Simulation summary

O/Ru(0001) at θ = 1/4 ML, hcp hollow sites, (2×2), band of the Ru-C stretch of CH bonded to two C and Ru (mixed with the antisymmetric Ru-C stretch of C bonded to two C and three Ru; one mode per cell) at the reacting site after the step RuCp2 → C10H9Ru* + H* (RuCp2 dissociates at a C-H bond of a ring), 1.0 nm² cell | r2SCAN+rVV10 (remark: such values missed their lab check in r2SCAN+rVV10; the product may have lower forms) | band position (harmonic approximation) 461 cm^-1 | harmonic freq. (deuterated, H → D) 447 cm^-1
α-cristobalite SiO₂(101) surface with 4.9 single silanol groups per nm², band of the umbrella of CH3 bonded to Si (3 modes per cell) at the reacting site before the step O-SiMe3* + AlMe2(OiPr) → O-AlMe(OiPr)* + SiMe4 (earlier: SiMe3(NMe2) binds at O-H and loses NMe2 as HNMe2), 1.6 nm² cell | rev-vdW-DF2 (remark: such values missed their lab check in r2SCAN+rVV10) | intensity-weighted mean harmonic frequency 1243 cm^-1
AlN(10-10) passivated with one NH₂ group on every outermost Al and one H atom on every outermost N, band of the Al-N stretch of NH2 bonded to Al (mixed with the motion of the slab's own bonds; the lower in wavenumber of 2 such; 5 modes per cell) at the reacting site before the step N-H* + HfCl4 → N-HfCl3* + HCl, 0.9 nm² cell | r2SCAN+rVV10 | intensity-weighted mean harmonic frequency 714 cm^-1 | harmonic freq. (deuterated, H → D) 684 cm^-1
H-saturated Si(100)-2×1 (two H per dimer, one on each Si), band of the antisymmetric C-H stretch of CH3 bonded to C (the lower in wavenumber of 2 such; 4 modes per cell) at the reacting site after the step Si-H* + Ir(acac)3 → Si-Ir(acac)2* + Hacac, 1.2 nm² cell | PBEsol (remark: the product may have lower forms) | intensity-weighted mean harmonic frequency 3022 cm^-1
cubic Sc2O3 (Ia-3), Al on Sc's site next to interstitial H, charge +1, C1 symmetry, local vibrational mode: the 2nd highest of 3, a bend or wag of H across its bond to O | PBEsol at r2SCAN's lattice | harmonic wavenumber ν̃ 1074 cm^-1
alpha-gallium(III) nitride, In at the Ga position next to Be in an interstitial position, charge +2, Cs symmetry, local vibrational mode: the 3rd highest of 5, in a phonon gap | RPBE at r2SCAN's lattice (remark: its lab check passed, but had no case like this) | harmonic wavenumber ν̃ 480 cm^-1
ferroelectric orthorhombic hafnia, C at the O position next to Sr at the Hf position, charge -2, at a 4-fold site of O, C1 symmetry, local vibrational mode: the only one, an asymmetric Hf-C-Hf stretch | RPBE at r2SCAN's lattice (remark: its lab check passed, but had no case like this) | harmonic wavenumber ν̃ 886 cm^-1
H-passivated 4H-SiC(0001) with one H per top-layer Si atom, band of the rock of CH3 bonded to N (mixed with the antisymmetric N-C stretch of CH3 bonded to N; the 2nd highest in wavenumber of 3 such; 4 modes per cell) at the reacting site after the step Si-H* + Hf(NMe2)4 → Si-Hf(NMe2)3* + HNMe2, 1.0 nm² cell | r2SCAN+rVV10 (remark: the product may have lower forms) | intensity-weighted mean harmonic frequency 1141 cm^-1 | harmonic freq. (deuterated, H → D) 947 cm^-1
Si₀.₅Ge₀.₅(100) in which the dimer Si carries OH and the dimer Ge carries H, alternating sides along the row, band of the O-H stretch of weakly hydrogen-bonded OH bonded to Si (2 modes per cell) at the reacting site after the step O-H* + SiMe3(NMe2) → O-SiMe3* + HNMe2, 1.2 nm² cell | rev-vdW-DF2 (remark: one random arrangement of the alloy; the product may have lower forms) | intensity-weighted mean harmonic frequency 3644 cm^-1
β-Si₃N₄(0001) covered with NH₂ (6.0 nm⁻²) and NH (6.0 nm⁻²), band of the antisymmetric N-H stretch of weakly hydrogen-bonded NH2 bonded to Si (2 modes per cell) at the reacting site after the step N-MoF5* + NH3 → N-MoF4(NH2)* + HF (earlier: MoF6 binds at N-H and loses F as HF; one surface proton had also moved), 1.5 nm² cell | PBEsol (remark: such values missed their lab check in r2SCAN+rVV10; the product may have lower forms) | intensity-weighted mean harmonic frequency 3512 cm^-1
cubic yttria (No. 206), Al at the Y position next to an O-site vacancy, charge +2, C1 symmetry, local vibrational mode: the 3rd highest of 3 | r2SCAN (remark: its lab check passed, but had no case like this; the structure may be metastable in r2SCAN; may lie within the host's longitudinal optical band) | harmonic wavenumber ν̃ 636 cm^-1
bare (110) surface of InP, band of the antisymmetric C-H stretch of CH3 bonded to N (the higher in wavenumber of 2 such; 2 modes per cell) at the reacting site after the step SiMe3(NMe2) → SiMe3* + NMe2*, 1.5 nm² cell | PBEsol (remark: the product may have lower forms) | intensity-weighted mean harmonic frequency 2969 cm^-1
clean Mo(110) surface, band of the wag of CH2 bonded to C and three Mo (one mode per cell) at the reacting site before the step Et* + H* → C2H6 (earlier: C2H6 dissociates at a bond to H), 1.1 nm² cell | rev-vdW-DF2 (remark: such values missed their lab check in r2SCAN+rVV10) | band position (harmonic approximation) 1164 cm^-1
fully passivated Ge(100)-2×1 with one SH on each dimer atom along one side of the row and one H on each along the other, band of the skeletal bend at Mo bonded to Cl, two O and S (one mode per cell) at the reacting site after the step S-H* + MoO2Cl2 → S-MoO2Cl* + HCl, 1.3 nm² cell | r2SCAN+rVV10 (remark: the product may have lower forms) | band position (harmonic approximation) 311 cm^-1 | harmonic freq. (deuterated, H → D) 311 cm^-1
zinc blende ZnSe, H in an interstitial position next to H in an interstitial position, charge 0, D2d symmetry, local vibrational mode: the highest of 3, mainly a stretch of H-H | HSE06 at r2SCAN's lattice | harmonic vibrational frequency (64-site supercell, single k-point) 4251 cm^-1
amorphous InGaZnO₄ slab bearing 6.9 OH per square nanometer of surface, band of the symmetric C-H stretch of CH3 bonded to C (2 modes per cell) at the reacting site before the step O-H* + O-SiH2(NEt2)* → (O)2SiH2* + HNEt2 (earlier: SiH2(NEt2)2 binds at O-H and loses NEt2 as HNEt2), 1.2 nm² cell | r2SCAN+rVV10 (remark: such values missed their lab check in r2SCAN+rVV10; one small patch, and a learned potential made the glass) | intensity-weighted mean harmonic frequency 3017 cm^-1 | anharmonic frequency (Morse estimate) 2890 cm^-1 | harmonic freq. (deuterated, H → D) 2167 cm^-1